Calculated properties

formula  system  functional  remark  total energy relative to the ferroelectric orthorhombic (Pca2_1) film [meV per formula unit]
HfO2 (Pca2₁)  pinned to the (111) surface mesh of the polar phase at -2% biaxial strain, own lowest-energy film orientation  HSE06 on r2SCAN+rVV10 geometries  not checked against measurements  0.0